DFT results

Task: estimate the LDA result for KAgH$_2$O$_2$ (Pma2).
Answer: volume 11 Å³/atom

Task: estimate the GGA-PBE result for ordered KTa$_{0.5}$Nb$_{0.5}$O$_3$ (Fm$\bar{3}$m).
Answer: lattice constant a 8.054 Å, density 5.696 g/cm³ and mean distance to the nearest neighbour 2.180 Å

Q: What does GGA-PBE give for wurtzite BN (-2.4% (0001) biaxial strain)?
A: The strain normal to the (0001) plane is 0.282 %.

Task: estimate the MACE-MPA-0 (machine-learned potential) result for ordered Ta$_{0.5}$Nb$_{0.5}$As$_{0.5}$P$_{0.5}$ (Pc) (biaxially strained by +1.6% in the (010) plane, cell otherwise fixed).
Answer: energy relative to the unstrained cell 11.88 meV/atom and mean in-plane stress, positive in tension 6.773 GPa

Task: estimate the GGA-PBE result for LuCo$_4$B$_4$ (P4$_2$/nmc).
Answer: largest spin moment on one atom 0.000 μB

Q: What does GGA-PBE give for a nanosheet of SnTe (+1.5% in-plane uniaxial strain perpendicular to the shortest lattice vector, other dimensions fixed) (remark: doubtful: the k-points may have missed a band edge, or a crossing of bands)?
A: The electron affinity is 3.5 eV.

Q: What does HSEsol give for ordered SnS$_{1.75}$Se$_{0.25}$ (Pm)?
A: The calculated smallest direct gap is 1.514 eV.

Task: estimate the PBE+D3(BJ) result for GaScO$_3$ (P3m1) (at the lattice parameters of AlScO$_3$).
Answer: mean distance to the nearest neighbour 1.908 Å and mean distance from the Ga site to its 4 nearest neighbours 1.861 Å

Task: estimate the PET-MAD-S 1.6 (machine-learned potential) result for LiBiTe$_2$ (R3m) (remark: without LO-TO splitting).
Answer: highest zone-center phonon 264 cm-1

Q: What does GFN1-xTB (tight binding) give for AlB$_7$As$_8$ (Imm2) (remark: doubtful: it relaxed to a cell whose proportions differ from the given one's by over 8%)?
A: The lowest optical phonon at the zone centre (negative if imaginary) is -262.9 cm⁻¹.

Task: estimate the GGA-PBEsol result for Cu5In3 (P-6m2).
Answer: volume 16 Å³/atom

Task: estimate the PBE+SOC result for ordered Si$_{0.5}$Ge$_{0.5}$ (Imm2).
Answer: volume 22 Å³/atom

Task: estimate the PET-OMAD-S (machine-learned potential) result for ordered LiIn$_{0.75}$Ga$_{0.25}$Se$_2$ (R3m).
Answer: formation energy -0.8 eV/atom

Q: What does PBE0 give for rock-salt KF?
A: The calculated band gap is 8.8 eV.
In the lab, it shows a band gap of 10.8 eV.

Q: What does AM05 give for ideal beta-cristobalite GeO$_2$ (biaxially strained by +2% in the (110) plane, cell otherwise fixed)?
A: The energy relative to the unstrained cell is 12.50 meV/atom and the mean in-plane stress, positive in tension is 4.428 GPa.

Q: What does HSE06@PBE give for a nanosheet of ordered Hf$_{0.5}$Zr$_{0.5}$Si$_{0.5}$Ge$_{0.5}$Te$_4$ (uniaxial strain of -1% parallel to the shortest primitive vector)?
A: The ionization potential is 4.9 eV.